First-principles data

We ran WC on Ti$_{3}$HfCN$_{3}$ (Amm2) (+2.25% (100) biaxial strain) and found that its computed band gap is 0.00 eV.
We ran HSE06 hybrid DFT on Cs$_{3}$Cl$_{2}$Br (Immm) and found that its computed band gap is 5.78 eV.
When MgCdAl$_{4}$O$_{8}$ (F$\bar{4}$3m) is calculated with HSE06@PBE, the computed band gap is 5.12 eV.
We ran HSE06 hybrid DFT on Mo$_{2}$STe$_{3}$ (Imm2) (-1% (010) biaxial strain) and found that its computed band gap is 1.09 eV.
We ran r2SCAN meta-GGA on C$_{2}$Ge$_{5}$Si$_{5}$ (P3m1) and found that its computed band gap is 0.00 eV.
Measurements on unstrained Si3N4 (amorphous) find a band gap of 5.0 eV (stoichiometric). We ran HSE06@PBE on beta-Si$_{3}$N$_{4}$ (+4.5% shear deformation between [0001] and [11$\bar{2}$0]) and found that its computed band gap is 5.72 eV.
When Si$_{3}$C$_{5}$ (P$\bar{4}$3m) (-2.25% biaxial (001) strain at constant perpendicular cell length) is calculated with GW (G0W0@PBE), the computed band gap is 1.99 eV.
In the lab, Ga0.75Al0.25As (alloy, F-43m) shows a band gap of 1.81 eV (film, 300 K, direct, reflectivity). We ran HSE06@PBE on Ga$_{3}$AlAs$_{4}$ (Pmm2) (+1% (100) biaxial strain) and found that its computed band gap is 1.39 eV.